Calculated properties

With HSE06 ΔSCF on r2SCAN+rVV10 geometries, we obtain for a Hf atom (bonded to 4 N, and to O of the surface) of intact adsorbed Hf(NEtMe)4 on non-crystalline SiO₂ carrying 4.1 fluorine atoms per nm² of surface (at a coverage of 0.69/nm²) (remark: not checked against measurements; one small patch, and a learned potential made the glass; the surface is metastable, as it has a lower form; less sure for a transition metal in a compound) a ΔBE(Hf 4f7/2) vs. Hf bonded to 4 N in Hf(NEtMe)4(g) of 1.12 eV. With RPBE ΔSCF on r2SCAN+rVV10 geometries, we obtain for a surface Co atom (bonded to 9 Co, and to O of the adsorbate; 0.1 Å above the adsorbate-free surface's top heavy atom; one of 3 alike) beside the adsorbed product of the step MoO2Cl2 → MoO2Cl* + Cl* on clean Co(0001) (at a coverage of 1.19/nm²) (remark: its lab check passed, but had no case like this; the product may have lower forms; about the mean of a spin-split line) a cobalt 2p3/2 core-electron binding energy shift (ΔCEBE) from the same level in the substrate of -0.18 eV. Calculations on the gas-phase formation of GeCl(OCH₃)₃ and HCl from GeCl₂(OCH₃)₂ and CH₃OH by protonolysis with PBE0-D3(BJ)//ωB97X-D3(BJ) (remark: the same calculation in ωB97M-V missed its lab check on activation energies) yield an enthalpy of the singlet transition state relative to the separated reactants at 298 K of 50.1 kJ mol⁻¹. With r2SCAN+rVV10, we obtain for a 4-atom Ti cluster on the bare m-HfO₂(1̄11) surface (most stable flat-lying geometry) a shortest Ti-Ti bond length in the cluster of 2.35 Å, a nearest-neighbor distance to a surface O atom of 2.03 Å, an overall charge state of the cluster from Bader charge analysis of 1.78 e, a total Hirshfeld spin moment of the cluster of 3.9 μB and an E_adh, frozen free-cluster reference (positive = bound) of 8.77 eV. Calculations on an ordered monolayer of the amine C6H7N (R-NH2 → RNH2*, R = phenyl) on bare tetragonal SrTiO3(001), TiO2-ended (surface density 4.95 molecules per nm², 3 in each cell) with BEEF-vdW on rev-vdW-DF2 geometries (remark: this kind of calculation missed its lab check; such changes were mostly too negative; not every molecule is bonded to the surface) yield a Φ_coated − Φ_uncoated (step in E_vac at zero band bending) of -1.47 eV. With DLPNO-CCSD(T)/CBS//B3LYP-D4 plus ωB97M-V/SMD solvation with no outer waters, we obtain for the reaction of [MoO₂(C₂O₄)(H₂O)₂] with C₂H₂O₄ in water to give [MoO₂(C₂HO₄)₂(H₂O)] and H₂O (ligand, in any protonation state: oxalate) (remark: not checked against measurements, and ωB97M-V/SMD's mean absolute error on binding constants is 9.3 log units) a logarithmic equilibrium constant log K at 25 °C of -1.9. Calculations on the N_{O}–Al_{La} center in hexagonal lanthana (charge +2, spin 1/2, on the O site with 4 La at a mean 2.39 Å, about C1 symmetry, nucleus: La with 7 O at 2.32 to 2.78 Å, 3.54 Å from the atom with the most spin) with r2SCAN on HSE06 geometries yield a Voronoi atomic spin population ρ of 0.004 electrons. With HSE06 ΔSCF on r2SCAN geometries, we obtain for a Ga atom (neighbours O at 1.81, 1.82 and 1.85 Å; H at 1.65 Å; nearest metal In at 3.21 Å; 1.65 Å from the defect) at an O vacancy holding one H (charge +1; as H on metal; the missing O was bonded to 2 In and 1 Ga; nearest metals Ga at 1.9 Å, In at 2.1 Å, In at 2.7 Å, In at 3.3 Å and In at 3.5 Å) in amorphous indium-gallium oxide (2:1 In:Ga) (remark: not checked against measurements; a learned potential made the glass; without the cell's charged background, about 0.2 eV higher per unit of positive charge) a XPS chemical shift ΔEb of the Ga 2p level relative to its mean in the defect-free film of 0.07 eV. Calculations on an O atom (bonded to 4 Zn at 1.95 to 2.03 Å) in amorphous gallium-zinc oxide (1:2 Ga:Zn) (pristine, quenched model 6) with r²SCAN (remark: such values missed their lab check; a learned potential made the glass) yield a ¹⁷O quadrupole coupling C_Q (eQV_zz/h) of -1.52 MHz and an asymmetry ηQ of the quadrupole coupling tensor of 0.44. With r2SCAN+rVV10//rev-vdW-DF2, we obtain for AlH(CH3)2 adsorbed on Al-terminated γ-TiAl(110) precovered with 3.7 CH3CH(CH3)O per nm² (surface cell area 1.37 nm²) (remark: the same calculation in rev-vdW-DF2 missed its lab check on clean surfaces; an adsorbed state may be short-lived; the search may have missed a lower arrangement of the layer; the slab's lower magnetic state isn't used) a chemisorption or physisorption energy (negative if bound) of -1.61 eV. Calculations on gaseous ZnHBr (name: bromohydridozinc) with binary-encounter-Bethe (BEB) theory on G0W0 levels//ωB97X-D3(BJ) (remark: not checked against measurements) yield a σ_ion (total, electron impact, 100 eV) of 7.42 Å², a σ_ion (total, electron impact, 200 eV) of 6.02 Å², a σ_ion (total, electron impact, 500 eV) of 3.78 Å² and a σ_ion (total, electron impact, 1000 eV) of 2.40 Å². Calculations on the SnSSe/ZrS₂ heterobilayer (SnSSe on top, ordered Se-Sn-S from the bottom) under interlayer sliding from AbC AcB to AbC BaC stacking (anion positions in capital letters, lowest plane first, strained to remove the lattice mismatch) with optB86b-vdW (remark: not checked against measurements) yield a lattice constant of 3.700 Å, a change in the potential step ΔV = V(vacuum above) − V(vacuum below) of -66.4 mV and a switchable 2D polarization (half the absolute change in out-of-plane dipole moment per unit area) of 0.294 pC/m. Calculations on Os on Sn's site in rutile SnO2 [P42/mnm] (charge +1, spin 3/2, about D2h symmetry, nucleus: O with 3 Sn at 2.05 to 2.08 Å, 3.79 Å from the atom with the most spin, mean of 4 alike) with r2SCAN on HSE06 geometries (remark: in a test radical the isotropic part was over 25% off the all-electron value) yield an isotropic part of the ¹⁷O hyperfine tensor of -3.62 MHz and a ¹⁷O anisotropic HFCC A_aniso (A∥ = A_iso + 2A_aniso) of -0.57 MHz. With r2SCAN+rVV10, we obtain for a surface Y atom (bonded to 5 O, and to Cl of the adsorbate; 1.4 Å below the adsorbate-free surface's top heavy atom) beside reacted MoO2Cl2 (split into ClMoO2 (on O and Y) and Cl (on Y)) on fluorinated bixbyite-type Y₂O₃(111) with 3.1 F atoms/nm² in bridge sites (at a coverage of 0.52/nm²) (remark: other products may be lower) a shortest Y–O bond length of 2.23 Å, a maximum Y–O bond length of 2.34 Å and a length of the Y-Cl bond to the adsorbed species of 2.94 Å. Calculations on the Y_{Hf}–C_{O} center in ordered Hf₀.₅Zr₀.₅O₂ [Pc, no. 7] (atomically ordered alloy, global-minimum geometry for each charge state q) with r²SCAN (remark: the pair may not be bound; its two charges lie on unlike sites or axes; not checked against measurements) yield a trap level Et − Ev (1-/2-) of 2.56 eV, a rate of change with pressure of ET − EV for the (-1/-2) level of 18 meV/GPa and a pressure dependence of the (-1/-2) level depth below EC, d(EC − ET)/dP of -5 meV/GPa. With r2SCAN+rVV10//rev-vdW-DF2, we obtain for the reaction NH3* → NH2* + H* on Al/Co-terminated CoAl(110) precovered with 6.6 AlCl per nm² (0.91 nm² cell) (remark: the same calculation in rev-vdW-DF2 missed its lab check on clean surfaces' barriers; the slab's lower magnetic state isn't used) a reaction barrier measured from the adsorbed reactant of 1.04 eV, a reverse barrier height, Eb,rev, from products at infinite separation on the surface of 1.28 eV and an ETS(covered) − ETS(clean), both relative to the gas phase of 0.22 eV. Calculations on the Ge(GeH₃)₂(OH)-GeH₃ germanium cluster model with its Ge-Ge bond oxidized by H₂O₂ and NH₃ in aqueous solution (3 further explicit H2O molecules, [etchant] 1 M, preassociated, alternative path, one-step oxidation pathway) with LC-ωPBE-D3(BJ)/SMD//B3LYP-D4 (remark: this method missed its lab check; ωB97M-V's barriers for Ge and SiGe are far above those from measured etch rates) yield an effective activation Gibbs energy at 25 °C (maximum rise above the lowest preceding minimum, reactants included) of 132.7 kJ mol⁻¹. With DD-r2SCAN, we obtain for the Hᵢ–S_{P} center in cubic gallium phosphide (ground-state configuration in each charge state) (remark: the pair may not be bound; not checked against measurements) an algebraically smallest eigenvalue of Pij, the elastic dipole tensor, in the +2 charge state with EF at the valence-band edge (positive if the crystal expands) of 6.3 eV, a P2 (principal elastic dipole components ordered P1 ≤ P2 ≤ P3, positive = expansive), q = +2, EF = E_VBM of 6.9 eV and a largest principal elastic dipole component, q = +2, Fermi level referenced to and set at the VBM (positive sign for lattice dilation) of 11.5 eV. With HSE06, we obtain for Bi on Sb's site in stibnite Sb2S3 [Pnma] (on the 4c site with 6 S neighbours at a mean 2.84 Å) (remark: this charge state isn't settled) a dNN(Bi–S) at q = +2 of 2.63 Å, a displacement of Bi from the lattice site in charge state +2 of 0.51 Å, a dNN(Bi–S) at q = 0 of 2.63 Å, a displacement of Bi from the lattice site in charge state 0 of 0.13 Å, a dNN(Bi–S) at q = -2 of 2.63 Å and a displacement of Bi from the lattice site in charge state -2 of 0.22 Å. Calculations on interstitial H in amorphous In-Sn-Zn oxide (In:Sn:Zn = 3:1:2) (145-atom sample no. 6, Fermi level at the conduction band minimum, against ½H2) with HISS (remark: a learned potential made the glass; not checked against measurements; includes a lasting rearrangement of the glass) yield a lowest formation energy over all sites for a hydroxyl next to two trapped electrons at charge -1 of 0.07 eV. Calculations on Hf on In's site next to interstitial F in bixbyite In2O3 [Ia-3] (charge +1, spin 1/2, on the In site with 6 O at a mean 2.19 Å, about C1 symmetry, nucleus: O with 1 Hf at 2.12 Å, 2 In at 2.13 to 2.34 Å and 1 F at 2.23 Å, with the most spin) with HSE06 (remark: a lower, rearranged state exists) yield an isotropic part of the ¹⁷O hyperfine tensor of -53.9 MHz, a ¹⁷O anisotropic HFCC A_aniso (A∥ = A_iso + 2A_aniso) of -127 MHz, a ¹⁷O NQCC of -12.9 MHz, an asymmetry of the EFG tensor of 0.14, a Voronoi atomic spin population ρ of 0.836 electrons and an atomic s spin population ρs (PAW sphere) of 0.013 electrons. Calculations on Tc on Ga's site in monoclinic Ga2O3 (charge +3, spin 1/2, on the Ga site with 4 O at a mean 1.84 Å, about Cs symmetry, nucleus: Ga with 6 O at 1.91 to 2.20 Å, 3.49 Å from the atom with the most spin, mean of 2 alike) with PBEsol on HSE06 geometries yield a ⁶⁹Ga quadrupolar coupling constant CQ of 20.9 MHz and a Voronoi atomic spin population ρ of 0.001 electrons. With harmonic transition-state theory on rev-vdW-DF2, we obtain for the reaction Ir(MeCp)(cod)* → Ir(cod)* + (MeCp)* on Ir(211) precovered with 1.1 (MeCp) per nm² (1.82 nm² cell, cod: 1,5-cyclooctadiene) (remark: this method missed its lab check on clean surfaces' barriers; an adsorbate's ring lies on the surface, and has nearly left its metal; may be too fast, as any rise to the separated fragments isn't counted) a log10 of the forward rate coefficient in s⁻¹ at 200 °C of 12.1, a log10 of the forward rate coefficient in s⁻¹ at 300 °C of 12.3 and a log10 of the forward rate coefficient in s⁻¹ at 400 °C of 12.3. With ωB97M-V/C-PCM//B3LYP-D4, we obtain for the aqueous cleavage of the In-O bond of InCl2(H2O)-OIn(OH)2(H2O) (a cluster model of In2O3) by H3PO4 (3 further explicit waters, etchant at 1 mol/L, a path on which the metal first binds the new group) (remark: this method missed its lab check; in ωB97M-V/SMD it lies below a neighboring minimum, so is no barrier from that side; includes the metal's uptake of water; the metal may hold too few waters; forms with a further bridge, which can be much lower, were left out) a Gibbs energy of activation for TS1 measured from the separated reactants (In-O formation and H transfer, 25 °C) of -93.5 kJ mol⁻¹. Calculations on 2H-MoS₂ (space group P63/mmc) with Fe replacing 4.17% of the Mo atoms (7.7×10²⁰ cm⁻³) (bulk, supercell with neutral dopants, fixed undoped r2SCAN+rVV10 lattice, Wyckoff site symmetry mm2, spin-orbit coupling omitted) with LAK on r2SCAN+rVV10 geometries (remark: not checked against measurements; another form is close in energy, and other methods may prefer it) yield a spin-down (minority) shift on doping of the lowest branch of the split conduction band edge of -0.167 eV, a spectral weight of the lowest component of the split conduction band minimum in the minority-spin channel of 9 %, a doping-induced energy shift of the second-lowest CBM sublevel, minority spin of -0.098 eV, a minority-spin spectral weight carried by the second-lowest level arising from the splitting of the conduction band minimum (CBM) of 20 %, a third-lowest conduction band edge sublevel shift on doping (minority spin) of 0.022 eV and a percentage spectral weight of the third-lowest split CBM level, minority-spin channel of 56 %. With HISS, we obtain for the Va_{Al}–C_{N} center in w-aluminum nitride (spin-polarized, total moment 0 μB at charge state 0 and 1 μB at charge state -1, not the lowest-energy structure but a metastable one at charge state 0) (remark: one charge is never the lowest (negative U); the same atoms are lower as another defect; a lower electronic state was found; such values missed their lab check) a vertical luminescence energy for conduction-band electron capture, initial defect charge 0 of 5.60 eV and an optical ionization energy (vertical) for hole detrapping from charge 0 of 1.02 eV. Calculations on the etch step (*Si)3CH + HF(g) + H2O(g) → (*Si)3CF + H2(g) + H2O(g) (HF replacing H, with H2O as the proton's relay) on 4H-SiC(000-1), with one H on each top C atom (0.98 nm² cell) with rev-vdW-DF2//r2SCAN+rVV10 (remark: not checked against measurements; on the hexagonally stacked one of this polytype's two terraces) yield a pre-reaction coadsorption energy of the two molecules (negative values indicate binding) of -0.67 eV and an E_rxn (non-interacting products minus non-interacting reactants) of 1.25 eV. Calculations on one Al adatom on Al(111) with substitutional Ni at x = 0.25 in the first atomic layer with r2SCAN+rVV10 (remark: this method missed its lab check on metal adatoms; a lower site may have been missed; the adatom is metastable, as it's lower once it enters or rearranges the surface; the adatom is partly embedded, or the surface buckles under it; the clean slab's structure differs between functionals; the added element's arrangement is assumed) yield an adatom binding energy relative to the free atom (negative = bound) of -3.640 eV. Calculations on NH₃* + I* -> NH₂* + HI* on Al/Cu-terminated θ CuAl₂ (101) with r2SCAN+rVV10//rev-vdW-DF2 (remark: not checked against measurements) yield an energy change of the surface reaction, each species adsorbed on its own of 1.52 eV. Calculations on an O atom (bonded to 1 Ga and 3 Zn at 1.96 to 2.06 Å) in amorphous In-Ga-Zn oxide (In:Ga:Zn = 1:3:6) (defect-free, quenched sample 6) with HSE06 on r2SCAN geometries (remark: such values missed their lab check; a learned potential made the glass) yield a ¹⁷O quadrupole coupling C_Q (eQV_zz/h) of 3.38 MHz. With r2SCAN on PBEsol geometries, we obtain for random substitution of titanium by cobalt in titanium disilicide [Fddd, no. 70] (c = 11.9/100 per lattice site, or 36% relative to Ti sites only) a DOS at EF of 0.36 states/(eV atom). With rev-vdW-DF2, we obtain for a SiH₃N(CH₃)₂ surface species on NiSi(010) with Ni and Si in the outermost layer (axis lengths b < a < c) (remark: some starts fell apart, so it may be short-lived) a closest N(ads)–Si(surf) contact of 1.91 Å, a shortest Si_ads–Si_surf distance of 2.38 Å, a closest Si(ads)–Ni(surf) contact of 2.47 Å, a closest H(ads)–Ni(surf) contact of 1.57 Å, a length of the longest C-N bond within the adsorbed species of 1.49 Å and a N–Si bond length in the adsorbate of 2.04 Å.